Calculated properties

- CdPb$_{5}$Se$_{3}$Te$_{3}$ (P1), neutral Se$_\text{Te}$ center (next to 1 Cd and 5 Pb), 24-atom cell, chemical potentials of the pure elements: AM05 (remark: doubtful: it includes the strain energy of another functional's geometry) formation energy -0.30 eV
- intermetallic CdLaPd (P-62m): r2SCAN density of states within about 0.4 eV of the Fermi level 0.621 states/eV per atom
- intermetallic BaMgAg (Pnma), (001) slab, 9.0 Å slab: r²SCAN+SOC (remark: doubtful) density of states within about 0.2 eV of the Fermi level 0.760 states/eV per atom
- Ti4Al (C2/c): mBEEF (remark: doubtful: the average over energy may be far from the value at the Fermi level itself, and can even change the other way) density of states within about 0.4 eV of the Fermi level 1.236 states/eV per atom
- Mg8Au3Sn2 (Cmmm), (010) surface, 20.5 Å film: mBEEF density of states within about 0.2 eV of the Fermi level 0.424 states/eV per atom
- Bi$_{2}$In$_{3}$SbTe$_{9}$, nanosheet: HISS calculated widest gap near the Fermi level 0.751 eV, calculated gap between filled and empty levels 0.751 eV
- aluminum gallium sulfide Al$_{5}$GaS$_{6}$ (Cm): r²SCAN+D3(BJ) electron effective mass 0.87 m_e
- intermetallic Rh$_{4}$Pd (Immm), (001) slab, 6.7 Å slab: HSE06 density of states within about 0.2 eV of the Fermi level 1.194 states/eV per atom
- titanium silver fluoride TiAgF$_{6}$ (P-1), neutral Ag$_\text{i}$ center, supercell size: 32 atoms: SOGGA (remark: doubtful: the moment doesn't fit the electron count, so bands are partly filled on this k-mesh) net spin moment of the cell 0.617 μB, largest spin moment on one atom 0.377 μB
- Hf2Co2Au (P4/mbm): PBEsol elastic constant C33 217.4 GPa, elastic constant C44 81.18 GPa, Poisson's ratio (Hill average) 0.342, longitudinal speed of sound in a polycrystal 4.264 km/s, transverse speed of sound in a polycrystal 2.088 km/s, elastic Debye temperature 280.9 K
- Cu2ZrS3 (P21/m), sheet, 1 layer: BEEF-vdW electron affinity 4.86 eV
- orthorhombic perovskite NaO$_{3}$Os, (100) slab, 10.7 Å slab: vdW-DF-cx work function 5.00 eV
- intermetallic Fe$_{3}$PtNi$_{4}$ (Cmmm): PBEsol volume 11.4 Å³/atom
- palladium nickel sulfide Pd$_{3}$NiS$_{4}$ (P4$_{2}$/m), neutral V$_\text{Pd}$ center (site 1 of 2), 32-atom cell, chemical potentials of the pure elements: HSE06 (remark: doubtful: it includes the strain energy of another functional's geometry) formation energy 3.73 eV
- BaMgO$_{7}$Te$_{2}$ (Ama2): HISS calculated widest gap near the Fermi level 4.978 eV, calculated gap between filled and empty levels 4.978 eV
- intermetallic YTa$_{2}$Ni$_{9}$ (R-3m): PBEsol density of states within about 0.4 eV of the Fermi level 1.030 states/eV per atom
- Ba$_{4}$BrISe$_{2}$ (P2/m), neutral V$_\text{I}$ center, supercell size: 32 atoms: PBEsol density of states within about 0.4 eV of the Fermi level 0.481 states/eV per atom
- MgSc4RuGa2 (R-3m), neutral Ga-on-Ru antisite, 32-atom cell, from the pure elements: MACE-MPA-0 (machine-learned potential) formation energy -0.17 eV
- intermetallic Rh$_{3}$Pt (P4/mmm), (110) slab, 7.6 Å slab: r2SCAN density of states within about 0.2 eV of the Fermi level 1.703 states/eV per atom
- Pd2Ag7 (P-31m), (0001) surface, 6.9 Å film: r2SCAN (remark: doubtful) density of states within about 0.2 eV of the Fermi level 0.442 states/eV per atom
- magnesium lead manganese oxide Mg$_{2}$PbMnO$_{6}$ (R3), neutral V$_\text{Mg}$ center (site 2 of 2), supercell size: 40 atoms: r2SCAN calculated widest gap near the Fermi level 1.272 eV, calculated gap between filled and empty levels 0.000 eV
- intermetallic Ta$_{5}$W$_{4}$Cu (P4/mmm): r²SCAN+SOC volume 16.5 Å³/atom
- NbRh2Al (P4/mmm), (110) surface, 4.1 Å film: TM work function 4.50 eV
- intermetallic PtAu$_{3}$ (C2/m), neutral V$_\text{Pt}$ center, 32-atom supercell, Pt-rich conditions: r2SCAN formation energy 0.49 eV